DFT results

With r²SCAN, we obtain for LiGeTe$_{2}$ in #2 an elastic shear modulus of 11 GPa and an elastic modulus (E) of 29 GPa.